clean iridium (111) surface, ordered monolayer of the carboxylic acid C12H24O2 (R-COOH → RCOO* + ½ H2, R = undecyl), coverage 4.49 molecules nm⁻², 2 per surface cell; BEEF-vdW on rev-vdW-DF2 geometries (remark: not checked against measurements); bare-surface work function Φ0: 5.72 eV